Calculated properties

Ba<sub>2</sub>TiSnO<sub>6</sub> (space group P4/mmm, No. 123), -3% biaxial strain parallel to (110) by PBE -> strain-induced change in total energy 27.27 meV per atom, mean biaxial stress (tension positive) -11.01 GPa